1. gas-phase dissociative electron attachment e⁻ + CrO2H(NMe2) → CrO2H + NMe2⁻: r²SCAN-D4//ωB97X-D3(BJ) (remark: not checked against measurements; the double hybrid and the other functionals disagree) 0 K thermochemical threshold energy 3.05 eV
2. α-cristobalite SiO2 (101) with 4.9 Q3 silanols per nm², one impact of a neutral 25 eV Ar atom, incident along the normal, aimed at a point 0.1 Å from the highest Si atom, on a line that passes 0.87 Å from O at the top and 1.68 Å from H 0.1 Å above the top, slab at 0 K, depths below the host's highest atom, negative above it: r²SCAN molecular dynamics (remark: one trajectory, not a mean) shortest projectile–atom distance in the 60.8 fs snapshot 2.51 Å, shortest projectile–atom distance in the 100.4 fs snapshot 3.39 Å, shortest projectile–atom distance in the 139.4 fs snapshot 3.10 Å, shortest projectile–atom distance in the 178.4 fs snapshot 3.14 Å, shortest projectile–atom distance in the 217 fs snapshot 3.69 Å
3. wurtzite AlN (space group P63mc), Be on Al's site next to a vacancy of N, charge -1, spin 1/2, about Cs symmetry, nucleus: Be with 3 N at 1.71 to 1.72 Å, part of the defect, 3.39 Å from the atom with the most spin: HSE06 hybrid DFT smallest-magnitude principal ⁹Be hyperfine value -0.02 MHz, principal hyperfine value of Be-9, middle in magnitude 0.41 MHz, ⁹Be hyperfine eigenvalue with the largest magnitude 0.63 MHz
4. GaN, Au on the Ga site, charge -1, spin 1/2, about C3v symmetry, nucleus: Ga with 4 N at 1.95 to 1.96 Å, 5.15 Å from the atom with the most spin: PBEsol on HSE06 geometries ⁶⁹Ga quadrupolar coupling constant CQ 0.23 MHz, Voronoi spin population of the atom 0.004 electrons
5. product adduct in the gas-phase ligand-exchange reaction of ReCl5 with AlH(CH3)2 to give ReHCl4 and Al(CH3)2Cl, triplet spin state: PW6B95-D3(BJ)//ωB97X-D3(BJ) (remark: not checked against measurements; strong spin-orbit coupling is left out) H_rel (298 K, separated reactants as zero) -214.7 kJ/mol
6. Ta at the coincidence interface of Cu(111) with Ta-terminated trigonal Ta2N(0001), Γ = 1/0.72 atoms/nm², 13:9 interface supercell, twisted by 13.9°, Ta2N lattice strained -1.2% and -1.2%: RPBE (remark: the same calculation in r2SCAN missed its lab check; an idealized interface, with no sites tried inside the Ta2N; the conductor would break within itself first) Rice-Wang change in cleavage work per impurity atom (negative when embrittling), impurity left on the Cu side of the cleaved interface 0.53 eV
7. the aqueous cleavage of the Si-H bond of Si-H on the dimer of a nine-atom cage cut from Si(100) and capped with H (a cluster model of silicon) by F⁻ with NH4⁺, 3 further explicit waters, etchant at 1 mol/L, its parts already together, associative path: PBE0-D3(BJ)/SMD//B3LYP-D4 (remark: this method missed its lab check) ΔG‡(25 °C, largest rise from reactants or any earlier minimum) 115.8 kJ/mol, log10 k (Eyring, per bond, k in s⁻¹, 25 °C, 1 M preassociated etchant) -7.5
8. amorphous HfO2 on amorphous InGaZn4O7, added In atom (bonded to 5 O at 2.02 to 2.22 Å; 0.6 Å into the amorphous HfO2 from the interface) at In on Hf's site (charge +1; 0.6 Å into the amorphous HfO2 from the interface) in a stack: HSE06 hybrid DFT (remark: one small model of the interface; includes a wider rearrangement of the stack) ground-state intrinsic atomic orbital (IAO) charge on the indium atom 1.14 e
9. the reaction IrCp(CO)2* → IrCp(CO)* + CO* on Ir(100): rev-vdW-DF2 (remark: this method puts whole depositions too far uphill; an adsorbate's ring lies on the surface, and has nearly left its metal) ΔEr (each adsorbed species calculated separately) -0.41 eV
10. InAs (F-43m) with Sn on 6.25% of the As sites (1.1×10²¹ cm⁻³), periodic array of neutral dopants, at the undoped r2SCAN+rVV10 lattice, no spin-orbit coupling: r2SCAN meta-GGA (remark: not checked against measurements) distance of EF below the VB edge 0.226 eV, CBM position above EF 0.257 eV
11. Pb substituting for Al at the Σ9 (221)[1-10] symmetric tilt grain boundary in fcc Al, one Pb atom per 0.48 nm² of boundary, pulled along its normal at 0 K with the lateral lattice held, 80-site bicrystal 5.6 Å across at its narrowest with boundaries 14 Å apart, strain counted from the clean bicrystal's length, tension positive: DFT (PBEsol) (remark: a rearranged structure's, as it has already given way in part) σn at ε = 15% 7.3 GPa, σn at ε = 18% 8.5 GPa, σn at ε = 19.5% 9.0 GPa
12. HfO2, O knock-on, baddeleyite-type P2_1/c (a < b < c, β = 99°), 3-fold coordinated by Hf, 192 atoms, T = 0 K, PKA direction [-0.48 0.21 1], 46° from the direction toward a bonded neighbour, passing 1.1 Å from the O atom 2.5 Å ahead: r²SCAN molecular dynamics highest kinetic energy reached by any atom except the primary knock-on atom after a recoil of 11.9 eV 1.5 eV, highest kinetic energy reached by any atom except the primary knock-on atom after a recoil of 14.3 eV 1.8 eV, highest kinetic energy reached by any atom except the primary knock-on atom after a recoil of 17.2 eV 2.1 eV, highest kinetic energy reached by any atom except the primary knock-on atom after a recoil of 20.6 eV 3.0 eV, highest kinetic energy reached by any atom except the primary knock-on atom after a recoil of 24.8 eV 3.7 eV, highest kinetic energy reached by any atom except the primary knock-on atom after a recoil of 29.7 eV 2.8 eV
13. dissociation SiH2Cl2* → SiH2Cl* + Cl* on the mixed Ru/Si-terminated RuSi(110) surface (CsCl structure) precovered with 6.2 CO per nm², cell cross-section 0.97 nm^2: rev-vdW-DF2 (remark: this method missed its lab check on clean surfaces' barriers; the surface itself rearranges) activation barrier for the back reaction starting from separately adsorbed products 0.87 eV
14. a-InGaZnO (In:Ga:Zn = 1:3:2), O atom (bonded to 1 In, 1 Ga and 2 Zn; 3.02 Å from the defect) at interstitial H (charge -1; as a hydroxyl; nearest metals Ga at 2.4 Å, Ga at 2.7 Å, Ga at 2.7 Å, In at 2.7 Å and In at 2.8 Å): r2SCAN meta-GGA (remark: such values missed their lab check; a learned potential made the glass; metals trap two of the electrons, and in HSE06 such forms are almost never as stable as charge +1) C_Q (e²qQ/h) of ¹⁷O 3.06 MHz, EFG asymmetry parameter η 0.57
15. 4H-SiC (space group P63mc), S on C's site next to interstitial C, 4H polytype, charge +1, spin 1/2, on the hexagonal site of C, about C1 symmetry, nucleus: Si with 4 C at 1.73 to 1.89 Å, 1.73 Å from the atom with the most spin: PBEsol on HSE06 geometries Voronoi spin population of the atom 0.021 electrons
16. a-InGaZnO (In:Ga:Zn = 1:4:1), O atom (bonded to 1 In, 2 Ga and 1 Zn; 3.06 Å from the defect) at interstitial H (charge -1; as H on metal; nearest metals Zn at 1.7 Å, Zn at 1.7 Å, Ga at 2.6 Å, Ga at 3.1 Å and In at 3.3 Å): r2SCAN meta-GGA (remark: such values missed their lab check; a learned potential made the glass; usually not the lowest form at this charge) C_Q (e²qQ/h) of ¹⁷O 2.53 MHz, EFG asymmetry parameter η 0.05